PBEsol gives Sc2Mn2FeCo3C2 (Fmmm, orthorhombic) an average nearest-neighbor distance around Fe (CN = 2) of 1.896 Å.